Simulation summary

At the PET-OMAD-S (machine-learned potential) level, tetragonal IrO2 (space group P4_2/mnm) (under uniaxial strain of -2% in the [100] direction) shows a lowest ω_opt(Γ) (< 0 if imaginary) of 159.7 cm^-1.

At the DFT-PBEsol level, tetragonal Ga4InAgTe4Se4 (space group P-42m) shows a volume per atom of 27.7 A^3/atom.